Computed values

Crystal; Space group; System; Method; Remark; Energy of formation [eV]
In3Pd2PtY3; P31m, No. 157; neutral H interstitial defect, 27-atom supercell, referenced to the pure elements; PBEsol; -; -0.56
BaFe2C2; I4/mmm; neutral Fe vacancy, 25-atom cell, from the pure elements; PBEsol; -; 2.58
AsSc2Se; P4/mmm, No. 123; neutral Se vacancy, 32-atom supercell, referenced to the pure elements; HSE06; doubtful: it includes the strain energy of another functional's geometry; 4.16
O3SbTl; R-3, No. 148; neutral Sb interstitial, 30-atom supercell, referenced to the pure elements; HSE06; doubtful: it includes the strain energy of another functional's geometry; 3.25
GeIrP; Pmn21, No. 31; neutral Ge vacancy, 24-atom supercell, referenced to the pure elements; r2SCAN; -; 2.69
In2SnTe; I-42d; neutral In-on-Sn antisite, 32-atom cell, from the pure elements; PBEsol; -; 0.65
CoPdPtV; I-4m2, No. 119; neutral Pt antisite on the Pd site, 32-atom supercell, referenced to the pure elements; PET-OMat-S (machine-learned potential); -; -0.39
Ba6RhSb2; P31m, No. 157; neutral H interstitial defect, 27-atom supercell, referenced to the pure elements; MACE-MPA-0 (machine-learned potential); -; -0.81
IrCu2Al3; P4/mmm; neutral Cu vacancy, 24-atom cell, from the pure elements; BLYP; doubtful: it includes the strain energy of another functional's geometry; -0.46
InSr2Zn7; P-4m2, No. 115; neutral Zn vacancy (site 1 of 5), 30-atom supercell, referenced to the pure elements; LDA; doubtful: it includes the strain energy of another functional's geometry; 1.24
Ga5IrSc3; P31m, No. 157; neutral Ga vacancy (12-fold site), 27-atom supercell, referenced to the pure elements; r2SCAN; -; 2.58
UNi2P2; I4/mmm; neutral P-on-Ni antisite, 25-atom cell, from the pure elements; optPBE-vdW; doubtful: it includes the strain energy of another functional's geometry; 2.45
InGa3P2As2; Pmm2; neutral P vacancy (next to 2 Ga and 2 In), 32-atom cell, from the pure elements; r2SCAN; -; 3.14
CdTe5Zn4; I-4, No. 82; neutral Te vacancy (next to 1 Cd and 3 Zn), 30-atom supercell, referenced to the pure elements; LDA; doubtful: it includes the strain energy of another functional's geometry; 3.19
CuSiSr2; R3m, No. 160; neutral Sr vacancy (site 2 of 2), 28-atom supercell, referenced to the pure elements; HSE06; doubtful: it includes the strain energy of another functional's geometry; 2.17
GaMgN3Sn; Cc, No. 9; neutral Mg antisite on the Sn site, 36-atom supercell, referenced to the pure elements; PET-OMat-S (machine-learned potential); -; 1.36
BaO5Se2; C2/c, No. 15; neutral O vacancy (site 3 of 3), 32-atom supercell, referenced to the pure elements; r2SCAN+D3(BJ); -; 2.57
CMgTi2; R-3m, No. 166; neutral Mg antisite on the Ti site, 28-atom supercell, referenced to the pure elements; HSE06; doubtful: it includes the strain energy of another functional's geometry; 1.96
Ca3Ga3Ge2Rh; P-62m, No. 189; neutral Ga vacancy, 27-atom supercell, referenced to the pure elements; HSE06; doubtful: it includes the strain energy of another functional's geometry; 1.74
PbS2Sn; P3m1, No. 156; neutral S vacancy (next to 3 Pb), 36-atom supercell, referenced to the pure elements; r2SCAN+rVV10; -; 2.33
As3K2; Fmmm, No. 69; neutral K vacancy (10-fold site), K-rich case, periodic cell with 30 atoms; r2SCAN; -; 2.21
AlAs7In7P; Pmm2, No. 25; neutral In vacancy (site 4 of 7), 32-atom supercell, referenced to the pure elements; vdW-DF2; doubtful: it includes the strain energy of another functional's geometry; 1.62
Ga2YZn; P4/mmm, No. 123; neutral Zn antisite on the Ga site, 32-atom supercell, referenced to the pure elements; LDA; doubtful: it includes the strain energy of another functional's geometry; 0.49
Sr3Ag8In3; C2/m; neutral In vacancy (next to 4 Ag and 4 In), 28-atom cell, from the pure elements; r2SCAN; -; 0.98